Q: What does PBEsol give for indium arsenide (InAs) (F-43m) (under uniaxial strain perpendicular to (100), in-plane lattice parameters fixed)?
A: The true stress at 36% tensile strain is 14.3 GPa, the true stress at 39% tensile strain is 14.3 GPa, the true stress at 42% tensile strain is 14.2 GPa and the true stress at 45% tensile strain is 14.0 GPa.

Task: estimate the HSE06 result for a Cl–Zr defect pair (ClO–ZrAl) in α-alumina (global-minimum configuration found for each charge state) (remark: the pair may not be bound; the supercell may bias an open shell's anisotropy; not checked against measurements).
Answer: defect level E(+2/+1) − Ev, hydrostatic strain with ΔV/V₀ = -1.5% 5.510 eV, defect level E(+2/+1) − Ev, hydrostatic strain with ΔV/V₀ = +1.5% 5.447 eV, thermodynamic transition level ε(+2/+1) relative to the valence band maximum under -2% biaxial strain in the (001) plane 5.453 eV, thermodynamic transition level ε(+2/+1) relative to the valence band maximum under +2% biaxial strain in the (001) plane 5.279 eV, ε(+2/+1) − E_VBM for the lowest-energy orientation under [100] uniaxial stress at -1% strain 5.479 eV and ε(+2/+1) − E_VBM for the lowest-energy orientation under [100] uniaxial stress at +1% strain 5.454 eV

Q: What does PBEsol give for the band of the O-H stretch of OH bonded to Ga and In (one mode per cell) at the reacting site before the step O-H* + O-AlMe2* → (O)2AlMe* + CH4 (earlier: AlMe3 monomer binds at O-H and loses Me as CH4) on amorphous InGaZnO4 with 6.9 OH per nm² (1.2 nm² cell) (remark: such values missed their lab check in r2SCAN+rVV10; one small patch, and a learned potential made the glass)?
A: The vibrational frequency in the harmonic approximation is 3687 1/cm.

Q: What does BEEF-vdW on rescaled rev-vdW-DF2 geometries give for a single Pd_Si substitution in the top atomic plane of the Si-terminated (021) surface of C49-TiSi2 (cell axes ordered a < c < b) (remark: the same calculation in rev-vdW-DF2 missed its lab check on pure metals; the real surface would probably be partly covered by its own adatoms; metastable, as the impurity lies lower away from the site)?
A: The substitutional energy of Pd at the Si site (μ_Pd and μ_Si from the pure solids) is -0.26 eV and the E_seg (vs. equivalent site 5.4 Å deep, negative when this site is preferred) is -0.94 eV.

Task: estimate the ωB97M-V//ωB97X-D3(BJ) result for the encounter complex of the gas-phase oxidative addition Rh(Me-amd)(CO) + HBr -> RhH(Me-amd)Br(CO) (singlet; Me-amd: N,N'-dimethylacetamidinate) (remark: not checked against measurements).
Answer: enthalpy relative to the separated reactants at 298 K -72.0 kJ/mol

Task: estimate the G0W0@ωB97X-D3(BJ)//ωB97X-D3(BJ) result for gaseous CoH(chd) (name: (1,3-cyclohexadiene)hydridocobalt) (remark: not checked against measurements).
Answer: IE of occupied level 19, numbered from the top with degenerate levels merged 14.2 eV, IE of occupied level 20, numbered from the top with degenerate levels merged 14.2 eV, IE of occupied level 21, numbered from the top with degenerate levels merged 14.7 eV, IE of occupied level 22, numbered from the top with degenerate levels merged 14.7 eV, IE of occupied level 23, numbered from the top with degenerate levels merged 14.7 eV and IE of occupied level 24, numbered from the top with degenerate levels merged 16.0 eV

Task: estimate the r2SCAN result for an O atom (bonded to 3 Ga; 2.48 Å from the defect) at interstitial H (charge -1; as H on metal; nearest metals Zn at 1.6 Å, Ga at 1.8 Å, Ga at 2.7 Å, Ga at 2.8 Å and Ga at 2.8 Å) in amorphous Ga-Zn oxide (Ga:Zn = 5:1) (remark: such values missed their lab check; a learned potential made the glass; usually not the lowest form at this charge).
Answer: C_Q (e²qQ/h) of ¹⁷O 6.63 MHz and quadrupole asymmetry parameter η 0.50

Q: What does r2SCAN-D4//ωB97X-D3(BJ) give for the product complex of the gas-phase reaction MoH2Cp2 + Si(OH)3(Si(OH)3) → MoH(Si(OH)3)Cp2 + SiH(OH)3 (singlet; second reactant: a molecular model of an oxygen vacancy, which is an Si-Si bond; surface modeled: silica) (remark: not checked against measurements)?
A: The enthalpy relative to the separated reactants at 298 K is -101.2 kJ/mol.

Task: estimate the rev-vdW-DF2 result for Rh(acac)3 adsorbed on Rh(211) precovered with 5.6 NH per nm² (1.78 nm² cell, acac: acetylacetonate).
Answer: largest C-C bond length inside the adsorbate 1.51 angstrom, longest Rh-O bond length in the adsorbate 2.02 angstrom and longest C-O bond length in the adsorbate 1.29 angstrom

Task: estimate the DD-PBE0 on HSE06 geometries result for an Al–Ti defect pair (AlHf–TiHf) in HZO (HfZrO4) (Pc) (polar orthorhombic phase, Hf and Zr in alternate (001) planes, charge 0, spin 1/2, about C1 symmetry, nucleus: Ti with 7 O at 1.84 to 2.71 Å, part of the defect, 2.71 Å from the atom with the most spin) (remark: a lower, rearranged state exists).
Answer: local spin population from Voronoi analysis -0.005 electrons

Q: What does r2SCAN+rVV10 give for a free-standing (001) film of 6 cation layers cut from tetragonal (P42/nmc) HfO2 (indexed on a 3.6 × 3.6 × 5.2 Å cell, with 4 H2O taken up on each face per 25 Å² cell) (remark: not checked against measurements; it may have no barrier to the lower form; some molecules are loosely bound and turn easily; sensitive to the arrangement of H; only metastable; the k-mesh can miss a band edge)?
A: The bulk-referenced electron affinity (average of the two surfaces) is 2.37 eV.

Task: estimate the rev-vdW-DF2 result for the band of the O-H stretch of OH bonded to Ru and Si (one mode per cell) at the reacting site before the step O-Ru(C5H5)* + H2O → O-Ru(OH)* + CpH (earlier: RuCp2 binds at O-H and loses Cp as CpH) on α-cristobalite SiO2(101) slab bearing 4.9 single silanols (≡Si-OH) per square nanometer of surface (in-plane cell area of 1.6 nm²) (remark: such values missed their lab check in r2SCAN+rVV10).
Answer: vibrational frequency in the harmonic approximation 3664 1/cm

Task: estimate the B3LYP-D4/C-PCM result for the second saddle point on the hydrolysis pathway of the Si-N bond of Si(OH)3-NHSiH3, a Si3N4 cluster model, in water (1 further explicit water, in pure water, associative path; at this point: Si-N breaks).
Answer: length of the Si–N bond to the leaving group 2.423 angstrom and absolute value of the imaginary frequency 164 1/cm

Task: estimate the optB88-vdW//rev-vdW-DF2 result for SiH(CH3)3* dissociation into SiH(CH3)2* and CH3* on Si-precovered Mo(110) (10.7 Si/nm²) (in-plane cell area 1.12 nm²) (remark: the same calculation in rev-vdW-DF2 missed its lab check on clean surfaces' barriers; the clean surface's value is doubtful; it binds differently on the clean surface).
Answer: transition-state destabilization relative to the clean surface, both energies referenced to the gas (positive = less stable) 0.43 eV

Task: estimate the PBEsol + defect scattering theory result for an O–vacancy defect pair (O_i–V_Al) in Al3Lu (Pm-3m) (in a hole beside the vacant site) (remark: not checked against measurements; another form may be the real one).
Answer: specific residual resistivity (dilute limit) 18.3 μΩ cm per at.%

Q: What does r2SCAN give for F diffusion along the coincidence interface between Cu (111) and Ru (0001) (surface cell ratio 13:12, misorientation 16.1°, Ru strain ε1 = -2.7%, ε2 = -2.7%) (remark: this method missed its lab check; an idealized interface)?
A: The substitutional F energy relative to the most stable F site there is 0.00 eV, the energy difference between the substitutional F–vacancy pair on Cu sites and the most stable state of F there is 0.48 eV and the energy of the F interstitial relative to the lowest-energy F configuration there is 0.79 eV.

Q: What does RPBE ΔSCF on r2SCAN+rVV10 geometries give for an O atom (bonded to 3 Ta of the surface; one of 4 alike) of reacted RuO4 (split into Ru (on Ta) and 4 × O (on Ta)) on bare θ-TaN(0001), ending in Ta (areal coverage of 1.12 per square nanometer) (remark: not checked against measurements; the surface is metastable, as it has a lower form; other products may be lower)?
A: The BE(O 1s) + Φ(adsorbate-free surface) − BE(O 1s, O bonded to Ru in RuO4 gas) is -3.69 eV.

Task: estimate the LAK on r2SCAN geometries result for an O atom (bonded to 3 In and 1 Zn at 2.00 to 2.23 Å) in amorphous InZnO_x (In/Zn = 5/1) (pristine structure from quench run 3) (remark: such values missed their lab check; a learned potential made the glass).
Answer: C_Q (e²qQ/h) of ¹⁷O -2.86 MHz

Task: estimate the HSE06//r2SCAN+rVV10 result for the removal of one surface atom as GeBr2(g) on mixed H/Br-terminated Ge(110), made from the one-H-per-top-Ge-atom surface by replacing 2.2 H per nm² with Br (surface area of 1.36 nm² per cell) (remark: not checked against measurements; an upper bound).
Answer: energy required for removal at the least strongly held site found, any ligands being taken from the surface 3.65 eV

Q: What does r2SCAN give for Si substituting for N (SiN) in Al7BN8 (Cm) (ordered alloy, substitution at a 2a site surrounded by 1 boron and 3 aluminum atoms, on average 1.83 Å away)?
A: The QTAIM charge of the Si atom with the defect in the +5 charge state is 1.62 e, the QTAIM charge of the Si atom with the defect in the +4 charge state is 0.87 e, the QTAIM charge of the Si atom with the defect in the +3 charge state is 0.19 e, the QTAIM charge of the Si atom with the defect in the 0 charge state is -1.12 e and the QTAIM charge of the Si atom with the defect in the -1 charge state is -1.67 e.

Task: estimate the PBEsol result for the 8-formula-unit perovskite BaTiO3 cell containing 1 La and 1 Li in place of Ba atoms (most stable configuration found, fully relaxed, P4mm symmetry, pseudocubic a ≤ b ≤ c) (remark: the same calculation in r2SCAN+rVV10 missed its lab check; the cell is polar, so this may be a frozen ferroelectric's response).
Answer: wavenumber of the soft transverse optical phonon polarised along a 38 1/cm, soft-mode frequency along the b axis 38 1/cm, soft TO mode frequency for E ∥ c 72 1/cm, fraction of the a-axis ionic permittivity due to the soft mode 0.92, soft-mode share of the b-axis lattice permittivity 0.92 and relative contribution of the soft mode to the lattice dielectric constant along c 0.25

Task: estimate the PBEsol on rescaled r2SCAN geometries result for a free-standing 1.14 nm thick (110) film of Cu (Fm-3m) (9 atomic layers, with 5.5 F atoms/nm² adsorbed in an ordered layer on the top face) (remark: not checked against measurements).
Answer: fluorine adsorption energy ΔE_ads per adatom (referenced to ½ F2, negative if favorable, without zero-point correction) -3.14 eV

Task: estimate the CCSD(T)//ωB97X-D3(BJ) result for gas-phase PH3⁺ formation via e⁻ + W(CO)3(PH3) → W(CO)3 + PH3⁺ + 2e⁻ (remark: not checked against measurements).
Answer: 0 K thermochemical limit for the reaction 11.34 eV

Task: estimate the PBEsol on r2SCAN geometries result for Sb diffusion by exchange with a vacancy in nickel monoaluminide (NiAl) (Pm-3m) (on the Al sublattice, in a pair with one Al vacancy) (remark: not checked against measurements; in the lowest pair an atom of Ni has filled the Al vacancy and left its own site empty).
Answer: vacancy–solute binding energy, positive for attraction 0.66 eV

Task: estimate the HSE06 result for Si substituting for B (SiB) in boron nitride (BN) (F-43m) (charge 0, spin 1/2, about C3v symmetry, nucleus: Si with 4 N at 1.68 to 1.69 Å, part of the defect and with the most spin) (remark: this charge is never the stable one; the cell is far too small for this state).
Answer: local spin population from Voronoi analysis 0.041 electrons, integrated s spin density inside the atomic PAW sphere 0.001 electrons, spin-up minus spin-down p occupation in the atom's PAW sphere 0.013 electrons and d contribution to the site's PAW-sphere spin magnetisation 0.010 electrons

Q: What does PBEsol give for the rock-salt phase of AlN containing 4.17 at.% Si (cation basis) and 4.17 at.% C (anion basis) (zero stress, one Al46Si2C2N46 special quasirandom structure (SQS)) (remark: not checked against measurements)?
A: The unit-cell dimension a is 4.048 angstrom.

Q: What does G0W0@ωB97X-D3(BJ)//ωB97X-D3(BJ) give for gaseous AlH2(OEt) (name: ethoxodihydridoaluminium) (remark: not checked against measurements)?
A: The IE of occupied level 8, numbered from the top with degenerate levels merged is 16.1 eV, the IE of occupied level 9, numbered from the top with degenerate levels merged is 16.8 eV, the IE of occupied level 10, numbered from the top with degenerate levels merged is 20.5 eV, the IE of occupied level 11, numbered from the top with degenerate levels merged is 24.1 eV and the IE of occupied level 12, numbered from the top with degenerate levels merged is 30.5 eV.

Q: What does r2SCAN with semicore states give for an O atom (bonded to 2 In and 2 Zn at 1.99 to 2.22 Å) in amorphous InZnO_x (In/Zn = 1/2) (pristine structure from quench run 5) (remark: such values missed their lab check; a learned potential made the glass)?
A: The C_Q (e²qQ/h) of ¹⁷O is 2.58 MHz.

Q: What does PW6B95-D3(BJ)//ωB97X-D3(BJ) give for the gas-phase addition WOF4 + Si2H6 → W(SiH3O)(SiH3)F4 (remark: not checked against measurements)?
A: The ΔrH(298 K) is 2.4 kJ/mol.

Task: estimate the r2SCAN result for an O atom (bonded to 1 In and 2 Ga; to 1 In, 2 Ga and 1 Zn without the defect; 3.34 Å from the defect) at interstitial H (charge -1; as a hydroxyl; nearest metals In at 2.6 Å, In at 2.7 Å, In at 2.7 Å, In at 2.8 Å and In at 2.9 Å) in a-In–Ga–Zn–O with cation ratio In:Ga:Zn = 2:3:1 (remark: such values missed their lab check; a learned potential made the glass; it may ionize in a larger cell; metals trap two of the electrons, and in HSE06 such forms are almost never as stable as charge +1; includes a lasting rearrangement of the glass).
Answer: C_Q (e²qQ/h) of ¹⁷O 4.95 MHz and quadrupole asymmetry parameter η 0.67

Q: What does PBEsol on rescaled r2SCAN geometries give for a free-standing 0.8 nm thick (100) film of CuAl2 (I4/mcm) (8 atomic layers, both faces Al-terminated and cut 1.09 Å above the next Al layer, with 3.5 H atoms/nm² adsorbed in an ordered layer on the top face)?
A: The Fermi-level DOS normalized per conductor atom is 0.353 states/(eV atom).

Q: What does PBEsol on HSE06 geometries give for interstitial H (charge +1; 7.8 Å into the Si from the interface; nearest its centre are H at 0.0 Å, Si at 1.6 Å and Si at 1.6 Å) in a stack of SiO2-covered Si(110) (remark: atoms' shifts narrowly missed their lab check; one small model of the interface)?
A: The change in initial-state Si 2p binding energy caused by the defect at one atom 4.1 Å from its centre is 0.29 eV.